Computed values

ωB97M-V with measured sublimation enthalpies and rev-vdW-DF2's formation energy of the solid predicts that the reaction Cu(P(CH3)3)(acac)(g) + 7 AlH(CH3)2(g) → CuAl2(s) + Al(acac)(CH3)2(g) + 4 Al(CH3)3(g) + P(CH3)3(g) + 7/2 H2(g) (acac: acetylacetonate) (remark: this method missed its lab check) has a reaction enthalpy at 298 K of -5.76 eV.
r²SCAN+rVV10 predicts that the band of the C-C stretch of CH bonded to two C and Hf (mixed with the bend of CH bonded to two C and Hf; the 2nd highest in wavenumber of 3 such; 6 modes per cell) at the reacting site after the step O-H* + Hf(MeCp)2Me(OMe) → O-Hf(MeCp)2(OMe)* + CH4 on hydroxylated α-cristobalite SiO2(101) (single silanols, 4.9 OH/nm²) (lateral cell size 1.6 nm²) (remark: the product may have lower forms) has a share of the named motion in the band of 61 %.
G0W0@ωB97X-D3(BJ)//ωB97X-D3(BJ) predicts that gaseous Pt(NH2)(acac) (name: (acetylacetonato)(amido)platinum) (remark: not checked against measurements) has a binding energy of occupied level 19 (counted from the highest, with levels of like energy grouped) of 16.9 eV, a binding energy of occupied level 20 (counted from the highest, with levels of like energy grouped) of 18.1 eV, a binding energy of occupied level 21 (counted from the highest, with levels of like energy grouped) of 19.5 eV, a binding energy of occupied level 22 (counted from the highest, with levels of like energy grouped) of 22.8 eV, a binding energy of occupied level 23 (counted from the highest, with levels of like energy grouped) of 24.1 eV and a binding energy of occupied level 24 (counted from the highest, with levels of like energy grouped) of 24.8 eV.
r2SCAN meta-GGA gives an H atom (neighbours Ga at 1.69 Å (which has 4 O), Zn at 1.85 Å (4 O), Zn at 1.87 Å (5 O); nearest O at 2.23 and 2.33 Å) at an O vacancy with one H 3.9 Å away (charge -1; as H on metal; the missing O was bonded to 1 Ga and 3 Zn; the metals nearest to the vacant site are Ga at 1.6 Å, Zn at 1.6 Å, Ga at 2.0 Å, Ga at 3.2 Å and Ga at 3.3 Å) in amorphous In-Ga-Zn-O (In:Ga:Zn = 1:3:2) (remark: such values missed their lab check, which had only other elements; a learned potential made the glass; it may ionize in a larger cell; metals trap two of the electrons, and in HSE06 such forms are almost never as stable as charge +1) a quadrupole coupling C_Q of ²H of -0.039 MHz and a field-gradient asymmetry η of 0.57.
TASK on r²SCAN geometries predicts that 3C-SiC (F-43m) with Be on 3.12% of the C sites (1.5×10²¹ cm⁻³) (periodic array of neutral dopants, at the undoped r2SCAN lattice, site symmetry -42m, no spin-orbit coupling) (remark: not checked against measurements; another form is close in energy, and other methods may prefer it; the valence band edge is ill-defined) has a calculated mean energy of the second-lowest minority-spin impurity band in the gap (above the valence band edge) of 1.74 eV, a calculated bottom of the second-lowest minority-spin impurity band in the gap (above the valence band edge) of 1.43 eV, a calculated top of the second-lowest minority-spin impurity band in the gap (above the valence band edge) of 2.01 eV, a filling of the second-lowest minority-spin impurity band in the gap of 0.0 %, a share on Be of the second-lowest minority-spin impurity band in the gap of 24 % and a share on Be's neighbors of the second-lowest minority-spin impurity band in the gap of 34 %.
r²SCAN+rVV10 predicts that Al_Ti–V_O co-doped RP Sr5Ti4O13 (2 Al_Ti and 1 V_O in 2 formula units) (stress-free C2 structure, lowest-energy arrangement identified) (remark: not checked against measurements) has a mean bond length of Sr of 2.691 Å, a shortest bond of Sr of 2.397 Å, an effective coordination number of Sr of 10.1, a largest displacement of Sr from its ideal site of 0.08 Å, a mean bond length of Ti of 1.951 Å and a shortest bond of Ti of 1.897 Å.
r²SCAN+rVV10//rev-vdW-DF2 predicts that Ti(CH3CH(CH3)O)2 adsorbed on Si/Ti-terminated C54-TiSi2(131) (axes a < b < c) (remark: the same calculation in rev-vdW-DF2 missed its lab check) has a formation energy (against Ti(s), CH4(g), H2O(g) and H2(g)) of -0.81 eV.
r²SCAN with HSE06 band edges predicts that an Au-for-Al substitution in YAG (YAG) (Wyckoff position 24d, coordinated by 4 O at an average distance of 1.77 Å) has a lowest stable charge of -2 e.
RPBE on PBEsol geometries gives Sc on Nb's site at the 1/2⟨111⟩ screw dislocation in Nb (space group Im-3m) (Burgers vector 1/2⟨111⟩, line along ⟨111⟩, one defect per 8.5 Å of line) (remark: the same calculation in r2SCAN missed its lab check in other metals) a binding energy to the dislocation (positive if they attract) of 0.22 eV.
PBEsol on r²SCAN geometries gives vacancy-assisted Ag migration in rhodium silicide (space group Pnma) (substitutional on the Si site, paired with a Si vacancy, b < a < c setting, chemical potentials limited by the elemental phases or spontaneous vacancy formation, competing compounds neglected) (remark: the same calculation in r2SCAN missed its lab check; diffusion in real samples may be far faster) an activation energy of diffusion with equilibrium vacancies (Rh-rich) of 1.95 eV and an activation energy of diffusion with equilibrium vacancies (Si-rich) of 3.72 eV.
HSE06 hybrid DFT gives an Ir-for-Zr substitution in monoclinic zirconia (space group P21/c) (charge +2, spin 3/2, about C1 symmetry, nucleus: Zr with 7 O at 2.04 to 2.25 Å, 3.23 Å from the atom with the most spin) (remark: hardly checked against measurements for such a metal; the isotropic part is numerically unsure by about 3 MHz; the isotropic part lacks core polarization) an isotropic ⁹¹Zr hyperfine coupling a of -5.70 MHz.
RPBE on rescaled r²SCAN geometries gives a free-standing 3.92 nm thick (0001) film of ditantalum nitride (space group P-3m1) (slab of 24 atomic planes cleaved to leave Ta 1.26 Å above the underlying N plane on each face, conduction along [11-20] at 300 K) (remark: not checked against measurements) a ballistic conductance per width of 26.1 G₀/nm, a ballistic conductance per cross-sectional area of 0.512 ×10¹⁵ S/m², a ratio to the bulk's ballistic conductance per area of 0.753 and a ratio to the bulk's conductivity (at the same constant relaxation time) of 0.599.